Calculated properties

With PBE0-D3(BJ)//ωB97X-D3(BJ), we obtain for the ligand redistribution AlH(CH$_{3}$)$_{2}$(g) + TiCl$_{4}$(g) → AlH(CH$_{3}$)Cl(g) + Ti(CH$_{3}$)Cl$_{3}$(g) (remark: not checked against measurements; DFT didn't confirm the whole path; the saddle lies below the separated products; a lower saddle may exist; part of the path wasn't followed, so the barrier may be higher) a H(TS) − ΣH(isolated reactants) at 298 K for the singlet path of -16.0 kJ/mol. Calculations on the gas-phase silylation Cu(dmap)2 + Si2H6 → Cu(SiH3)(dmap) + SiH3OCH(CH2N(CH3)2)(CH3) (dmap: 1-dimethylamino-2-propoxide) with r2SCAN-D4//ωB97X-D3(BJ) (remark: not checked against measurements) yield an enthalpic barrier at 298 K from infinitely separated reactants along the doublet reaction path of 24.5 kJ/mol. Calculations on a C$_{\mathrm{O}}$-In$_{\mathrm{Hf}}$ pair in baddeleyite-type HfO$_{2}$ (charge 0, spin 1/2, on the O site with 3 Hf at a mean 2.08 Å, about C1 symmetry, nucleus: O with 3 Hf at 2.05 to 2.10 Å, 2.82 Å from the atom with the most spin) with HSE yield an isotropic ¹⁷O HFCC of -8.72 MHz, a ¹⁷O anisotropic hfi parameter (A∥ − a)/2 of -3.52 MHz, a nuclear quadrupole coupling constant of ¹⁷O of -0.87 MHz, an asymmetry parameter of the electric-field-gradient (EFG) tensor of 0.88, a site spin magnetisation (Voronoi-cell integration) of 0.022 electrons and a s contribution to the site's PAW-sphere spin magnetisation of 0.001 electrons. Calculations on a Si atom (bonded to 2 H and 2 Cl, and to O of the surface) of intact adsorbed SiH2Cl2 on hydroxylated (001) surface of anatase TiO$_{2}$ with 4.7 terminal OH groups per nm² (surface coverage 0.78 nm⁻²) with PBEsol ΔSCF on r2SCAN+rVV10 geometries (remark: its lab check passed, but had no case like this; the real surface's full reconstruction is left out; partly dissociated, with a bond stretched by over 18%) yield a Si 2p3/2 binding energy (referenced to the vacuum level of the adsorbate-free surface, calibrated to one measured line) of 107.42 eV. Calculations on an O atom (bonded to 2 In and 2 Zn; 3.12 Å from the defect) at interstitial H (charge +1; as a hydroxyl; nearest metals Zn at 2.4 Å, Zn at 2.5 Å, Zn at 2.5 Å, In at 2.6 Å and Zn at 2.6 Å) in amorphous In-Zn oxide (In:Zn = 1:2) with r²SCAN (remark: such values missed their lab check; a learned potential made the glass) yield a ¹⁷O quadrupole coupling constant (C_Q) of 1.64 MHz and an EFG tensor asymmetry of 0.28. Calculations on an O atom (bonded to 1 In, 1 Ga and 1 Zn; 2.61 Å from the defect) at an O vacancy (charge +2; the missing O was bonded to 1 In, 2 Ga and 1 Zn; nearest metals In at 2.3 Å, Zn at 2.4 Å, Ga at 2.6 Å, Ga at 2.7 Å and Ga at 3.1 Å) in a-InGaZnO (In:Ga:Zn = 3:2:1) with r²SCAN (remark: not checked against measurements; a learned potential made the glass; without the cell's charged background, about 0.2 eV higher per unit of positive charge; with the core hole its sign may differ) yield an initial-state O 1s binding energy relative to the average for oxygen in the defect-free film of 0.26 eV and an O 1s binding energy shift without final-state effects, relative to the same atom in the absence of the defect of 0.24 eV. Calculations on a Zn atom (bonded to 4 O at 1.93 to 2.06 Å) in a-GaZnO (Ga:Zn = 1:2) (melt-quench model no. 4, without defects) with HSE06 on r2SCAN geometries (remark: such values missed their lab check; a learned potential made the glass; the sign means little, as η is near 1) yield a ⁶⁷Zn quadrupole coupling C_Q (eQV_zz/h) of -18.1 MHz. With RPBE on r2SCAN+rVV10 geometries, we obtain for one Nb atom on free-standing monolayer 1H-MoS2 with Nb in place of one Mo (remark: the same calculation in r2SCAN+rVV10 missed its lab check) an E$_{TS}$ (through-sheet penetration, free atom = 0) of -0.68 eV and an energy at the top of the pass-through path measured from the adatom state on the pristine monolayer of 1.48 eV.